crystal	symmetry	functional	bulk elastic modulus [GPa]
ordered RuGe$_{0.125}$Si$_{0.875}$	R3, No. 146	MACE-MPA-0 (machine-learned potential)	181
Ag3NbS4	P-43m	PBEsol	30
GaNi3	Pm-3m	r2SCAN+rVV10	206
Au$_3$Zn intermetallic	R$\bar{3}$m, No. 166	PBEsol	160
mercury zinc tin oxide (HgZnSn$_2$O$_6$)	R3, No. 146	SevenNet-0 (machine-learned potential)	120
B2 AlRh	Pm$\bar{3}$m, No. 221	PET-OMat-S (machine-learned potential)	190
W3MoSi8	C2/m	MACE-MPA-0 (machine-learned potential)	295
pyrochlore Lu2Zr2O7	Fd-3m	PBEsol	179
TiNb$_2$CN$_2$	P$\bar{3}$m1, No. 164	PET-OMat-S (machine-learned potential)	267
BaSrHf2O6	No. 225	SevenNet-l3i5 (machine-learned potential)	161
STiO$_4$	Cmmm, No. 65	PET-MAD-S 1.6 (machine-learned potential)	172
GeSSe	C2/m	PBE+D3(BJ)	39
NbRu$_{11}$ intermetallic	R32, No. 155	PET-MAD-S 1.6 (machine-learned potential)	248
anti-rutile Ti$_2$N	-	PBEsol	220
InB$_4$P$_5$	Cm, No. 8	PET-OMAD-S (machine-learned potential)	133
Pb$_3$Si$_3$N$_8$	P$\bar{6}$, No. 174	MACE-MPA-0 (machine-learned potential)	65